- a C dangling bond (backed by three Si) near the interface of SiO2 on the polar faces of 4H-SiC, 0.8 Å into the 4H-SiC from interface 2, the C face, (000-1), of 4H-SiC against SiO2, total charge 0, reaction: C• + H2 → C-H + H: LC-ωPBE (remark: one path at one site in one model; the same calculation in HSE06 missed its lab check) barrier for the forward reaction 0.20 eV
- gas-phase reaction CClI₂⁻ → CI₂ + Cl⁻: ωB97M-V//ωB97X-D3(BJ) (remark: not checked against measurements) dissociation energy D_0 1.86 eV
- the reaction AlH2Cl* → AlH2* + Cl* on Al-terminated Al3Ta(110): harmonic transition-state theory on rev-vdW-DF2 (remark: this method missed its lab check on barriers) base-10 logarithm of the forward reaction rate constant in s⁻¹ at 200 °C 7.5, base-10 logarithm of the forward reaction rate constant in s⁻¹ at 300 °C 8.4, base-10 logarithm of the forward reaction rate constant in s⁻¹ at 400 °C 9.1, log10 of the reverse rate coefficient in s⁻¹ per surface site at 300 °C, for unit coverages of the reacting species 12.4, log₁₀ of the surface reaction probability per collision from the gas phase at 300 °C 0.0
- 4H-SiC, Cᵢ, 4H polytype, charge 0, spin 1, about Cs symmetry, nucleus: C with 1 C at 1.36 Å and 2 Si at 1.78 Å, part of the defect and with the most spin: PBEsol on HSE06 geometries isotropic HFCC for ¹³C 11.6 MHz, dipolar ¹³C hyperfine coupling constant T (A∥ = a_iso + 2T) 22.4 MHz, atomic spin population (Voronoi partitioning) 0.598 electrons
- hexagonal Y₃NiAl₃Ge₂ (No. 189), at the r2SCAN equilibrium geometry: hybrid DFT (HSE06) resistivity–mean free path product for transport along a, constant-λ approximation 19.5 ×10⁻¹⁶ Ω m², ρλ along the c axis at constant λ 31.3 ×10⁻¹⁶ Ω m², ρλ product (constant mean free path, from the direction-averaged conductivity) 22.3 ×10⁻¹⁶ Ω m²
- a-Si₃N₄ with 4.3 NH₂/nm² and 4.3 NH/nm², reaction [C4H10N]H* + HfCp(NMe2)3 → [C4H10N]Hf(C5H5)(NMe2)2* + HNMe2 (HfCp(NMe2)3 = (cyclopentadienyl)tris(dimethylamido)hafnium) at a full inhibitor layer of butylamine (bound by BuNH2 → C4H11N*; 1.7 per nm²), 1.16 nm² surface unit cell, gas-phase pressure of 10 Pa: transition-state theory on HSE06-D3(BJ)//r2SCAN+rVV10 (remark: not checked against measurements; an unconfirmed saddle; its edge-sharing tetrahedra may be unusually reactive; one patch of a glass that a learned potential made; other bonds change too; the slab has a lower form; with estimated vibrations) Arrhenius activation energy of the surface reaction starting from the adsorbed state at 250 °C 0.95 eV, log10 of the rate constant from the adsorbed state in s⁻¹ at 250 °C 2.7, log10 γ (γ = reaction probability per collision) at 250 °C -6.9
- a-InGaZnO (In:Ga:Zn = 3:1:2), In atom (bonded to 5 O; 2.41 Å from the defect) at an O vacancy (charge +2; the missing O was bonded to 4 In; nearest metals In at 2.0 Å, In at 2.3 Å, In at 2.4 Å, In at 2.4 Å and Ga at 3.3 Å): DFT (r2SCAN) (remark: not checked against measurements; a learned potential made the glass; includes a lasting rearrangement of the glass; without the cell's charged background, about 0.2 eV higher per unit of positive charge; with the core hole its sign may differ) initial-state ΔBE(In 1s) vs. the In mean in the defect-free film 0.31 eV, initial-state ΔBE(In 1s) vs. the same atom without the defect -0.10 eV
- the reaction SiClF* → SiF* + Cl* on Ru/Si-terminated CsCl-type RuSi(110): rev-vdW-DF2 d_TS(Si-Cl), breaking bond 2.62 angstrom, absolute value of the transition-state imaginary frequency, frozen slab 66 cm⁻¹, Bader charge on the adsorbate in the transition state (net) -0.03 e, ΔE_ZPE‡ for the forward reaction -0.02 eV
- an isolated pair of neutral O and Ne atoms, lowest electronic state found, head-on collision, by centre-of-mass energy: scalar-relativistic CCSD(T) (remark: not checked against measurements) internuclear separation at closest approach for E = 1 eV 1.777 angstrom, internuclear separation at closest approach for E = 3 eV 1.526 angstrom, internuclear separation at closest approach for E = 10 eV 1.085 angstrom, internuclear separation at closest approach for E = 30 eV 0.845 angstrom, internuclear separation at closest approach for E = 100 eV 0.629 angstrom, internuclear separation at closest approach for E = 300 eV 0.4514 angstrom
- aqueous cleavage of the B-N bond of B(OH)2-NHB(NH2)2 (a cluster model of boron nitride) by H3PO4, 3 extra explicit H2O, [etchant] = 1 M, associative pathway: LC-ωPBE-D3(BJ)/SMD//B3LYP-D4 (remark: this method missed its lab check) ΔG‡ at 25 °C (maximum rise in G from the reactants or any prior minimum) 39.9 kJ mol⁻¹, log10 k (Eyring, per bond, k in s⁻¹, 25 °C, 1 M etchant) 5.8
- clean Cu₂O(111) surface, ordered monolayer of the carboxylic acid C3H6O2 (R-COOH → RCOO* + H*, R = ethyl, H* on a surface anion): r2SCAN+rVV10 on rev-vdW-DF2 geometries (remark: not checked against measurements; a non-stoichiometric surface may be more stable; a small difference, which magnifies errors; at one density or more, not every molecule is bonded to the surface; at one density or more, protons moved, so the layer isn't quite the equation's product; at one density or more, includes a rearrangement of the surface) differential reaction energy per molecule from 3.23 to 4.84 molecules/nm² (negative = favorable) -1.0 eV
- gaseous TiH3, name: titanium trihydride: binary-encounter-Bethe (BEB) theory on Hartree-Fock orbitals with an ωB97M-V threshold (remark: not checked against measurements; Hartree-Fock's electronic state may differ from DFT's; may be too high, from the shift of the highest orbital) Maxwellian-averaged ionization rate coefficient at an electron temperature of 2 eV 7.2e-16 m³/s, Maxwellian-averaged ionization rate coefficient at an electron temperature of 3 eV 4.2e-15 m³/s, Maxwellian-averaged ionization rate coefficient at an electron temperature of 5 eV 1.9e-14 m³/s, Maxwellian-averaged ionization rate coefficient at an electron temperature of 10 eV 7.3e-14 m³/s